Calculated properties

compound, symmetry, case, functional, remark, ¹⁴N HFC principal value Aii (lowest in magnitude) [MHz], intermediate-magnitude principal value of the ¹⁴N hyperfine tensor [MHz], ¹⁴N HFC tensor principal value of greatest magnitude [MHz], core-polarization contribution to the ¹⁴N isotropic hyperfine coupling constant [MHz]
h-BN, P6_3/mmc, "Al–B complex (Al_{B}–B_{N}), at the measured lattice, charge +1, spin 1/2, about Cs symmetry, nucleus: N with 3 B at 1.45 Å, 3.13 Å from the atom with the most spin", HSE06, -, 1.50, 1.56, 4.06, -0.71
wurtzite AlN, P6_3mc, "Ca–Ga complex (Ca_{Al}–Ga_{Al}), charge +1, spin 1, about C1 symmetry, nucleus: N with 3 Al at 1.91 to 1.94 Å and 1 Ca at 2.23 Å, 3.75 Å from the atom with the most spin", HSE06, -, -6.61, -6.64, 46.9, -17.7
wurtzite GaN, -, "Mn–P complex (Mn_{Ga}–P_{N}), charge 0, spin 2, about C3v symmetry, nucleus: N with 4 Ga at 1.98 to 2.01 Å, 2.65 Å from the atom with the most spin", HSE06, -, 0.87, 0.87, 1.53, -0.09
beta-Si3N4, -, "Si–Si complex (Si_{N}–Si_{N}), charge +1, spin 1/2, on the N site with 3 Si at a mean 1.73 Å and the N site with 3 Si at a mean 1.73 Å, about C3 symmetry, nucleus: N with 3 Si at 1.72 to 1.74 Å, 3.15 Å from the atom with the most spin, mean of 6 alike", HSE06, this charge is never the stable one, 0.93, 0.94, 3.72, -0.83
theta-Al2O3, -, "N–vacancy complex (N_{O}–V_{O}), charge 0, spin 1/2, on the O site with 3 Al at a mean 1.83 Å and the O site with 4 Al at a mean 1.93 Å, about Cs symmetry, nucleus: N with 4 Al at 1.83 to 1.92 Å, part of the defect, 4.12 Å from the atom with the most spin", HSE06, this charge is never the stable one, 8.48, 8.49, 14.4, -1.69
wurtzite ZnO, P63mc, "N on O's site next to S on O's site, charge +2, spin 1/2, about C1 symmetry, nucleus: N with 1 S at 1.67 Å and 3 Zn at 2.05 to 2.09 Å, part of the defect and with the most spin", HSE06, -, -5.37, -5.98, 61.1, -22.7
A-type La2O3, -, "Ge–N complex (Ge_{La}–N_{O}), charge +1, spin 1/2, on the O site with 4 La at a mean 2.39 Å, about C1 symmetry, nucleus: N with 1 Ge at 1.83 Å and 4 La at 2.61 to 3.26 Å, part of the defect and with the most spin", HSE06, this charge is never the stable one, -12.1, -13.4, 96.5, -37.6
3C-SiC, F-43m, "N on C's site next to a vacancy of Si, 3C polytype, charge -1, spin 1, about C3v symmetry, nucleus: N with 3 Si at 1.77 Å, part of the defect, 3.43 Å from the atom with the most spin", HSE06, -, -1.58, -1.58, -1.66, -0.04
sinoite (Si2N2O), -, "Al–Al complex (Al_{Si}–Al_{Si}), charge +1, spin 3/2, about C1 symmetry, nucleus: N with 2 Si at 1.77 to 1.78 Å and 1 Al at 1.89 Å, 2.91 Å from the atom with the most spin", HSE06, -, -4.07, -4.23, 31.4, -11.7
diamond-cubic Ge, -, "N–O complex (N_{Ge}–O_{i}), at the measured lattice, charge 0, spin 1/2, about C1 symmetry, nucleus: N with 3 Ge at 1.92 to 1.97 Å, part of the defect, 3.03 Å from the atom with the most spin", HSE06, -, 34.3, 34.4, 46.0, -3.40
rutile GeO2, P4_2/mnm, "Al–N complex (Al_{Ge}–N_{O}), charge +1, spin 1/2, about C1 symmetry, nucleus: N with 1 O at 1.42 Å, 1 Al at 1.89 Å and 1 Ge at 1.94 Å, part of the defect and with the most spin", HSE06, this charge is never the stable one, -2.52, -4.12, 124, -42.6